When AgHg₂InSe₄ (I4̄2m, #121) (under biaxial strain of -2% in the (001) plane) is calculated with HISS, the calculated smallest direct gap is 0.777 eV, the energy relative to the unstrained cell is 3.839 meV/atom and the mean in-plane stress, positive in tension is -1.128 GPa.
We ran rev-vdW-DF2 on CaI₆MgV (P312, #149) (remark: doubtful) and found that its hole mass (harmonic mean over directions) is 2.609 m_e.
We ran GGA-PBEsol on CGe₅ (P6̄m2, #187) and found that its volume is 19.0 Å³ per atom.
We ran vdW-DF-cx on Rh₇V (Fm3̄m, #225) and found that its density of states within about 0.2 eV of the Fermi level is 0.980 states/eV per atom.
When SSn₂Te₃ (Cm, #8) is calculated with HISS, the calculated smallest direct gap is 1.299 eV.
We ran r²SCAN on Ti2AlC (R3m) and found that its volume is 13.9 Å³ per atom.
We ran SevenNet-l3i5 (machine-learned potential) on CoGeNiSi₃ (R3m, #160) (remark: without LO-TO splitting) and found that its highest zone-center phonon is 363 cm⁻¹.
We ran GGA-PBEsol on NbNi₅ (Cmmm, #65) and found that its bulk modulus is 230 GPa.
When Pb₄STe₃ (C2/m, #12) is calculated with GGA-PBEsol, the volume is 31.3 Å³ per atom.
We ran HSE06 on GaN₄Sc₂Y (C2/m, #12) and found that its electron effective mass is 0.35 electron masses.
We ran HSE06 on AgAlTi (Immm, #71) and found that its density of states within about 0.2 eV of the Fermi level is 0.679 states/eV per atom.
When O₅RuW (Amm2, #38) is calculated with r²SCAN, the lattice constant a is 3.728 Å, the lattice constant b is 3.914 Å, the lattice constant c is 12.32 Å, the density is 6.739 g/cm³ and the mean distance to the nearest neighbour is 1.876 Å.
When Ru₂Si (Fm3̄m, #225) is calculated with HSE06, the lowest optical phonon at the zone centre (negative if imaginary) is 185.1 cm⁻¹.
When V3TaN (Pm-3m) is calculated with LDA, the density of states within about 0.2 eV of the Fermi level is 1.048 states/eV per atom.
We ran MVS on P₂ScZr (I4₁/amd, #141) and found that its density of states within about 0.2 eV of the Fermi level is 0.327 states/eV per atom.
We ran SCAN on Cu₂MgRh (P4/mmm, #123) and found that its density of states within about 0.2 eV of the Fermi level is 0.517 states/eV per atom and its mean Fermi velocity is 4.816 10⁵ m/s.
We ran PET-OMAD-S (machine-learned potential) on AsBa₂La₂P (Imma, #74) (remark: without LO-TO splitting) and found that its highest zone-center phonon is 195 cm⁻¹.
When ZnPbSn2P3Sb (P1) (+0.5% biaxial strain in the (100) plane) is calculated with GGA-PBEsol, the lowest optical phonon at the zone centre (negative if imaginary) is 50.42 cm⁻¹.
We ran GGA-PBEsol on K3LaTb2S6 (C2/m) and found that its longitudinal speed of sound in a polycrystal is 4.411 km/s, its transverse speed of sound in a polycrystal is 2.561 km/s and its elastic Debye temperature is 284.7 K.
When Cu₂Y₃ (Cmmm, #65) is calculated with GGA-PBEsol, the formation energy is -0.16 eV per atom.
When AlB6N4P3 (R3m) is calculated with GGA-PBEsol, the elastic constant C33 is 552.8 GPa, the elastic constant C44 is 100.1 GPa, the Poisson's ratio (Hill average) is 0.257, the longitudinal speed of sound in a polycrystal is 10.80 km/s, the transverse speed of sound in a polycrystal is 6.179 km/s and the elastic Debye temperature is 982.4 K.
When In₂O₄Sr (C2, #5) is calculated with GGA-PBEsol (remark: without LO-TO splitting), the highest zone-center phonon is 596 cm⁻¹.
We ran HSEsol on BaCaSi₂Zn₂ (P3̄m1, #164) (in the BaCaZn₂Ge₂ lattice) and found that its calculated band gap is 0.00 eV.
When NiYSe (Amm2) is calculated with optPBE-vdW, the density of states within about 0.4 eV of the Fermi level is 0.525 states/eV per atom.